Q: What does PBE+MBD give for Si$_2$Te$_3$I$_2$ (space group P$\bar{1}$) (scheme: MBD, parts: molecules)?
A: The volume calculated with PBE plus many-body dispersion (MBD) is 38.08 Å³ per atom and the E$_{latt}$ (PBE+MBD) is 161.8 kJ/mol.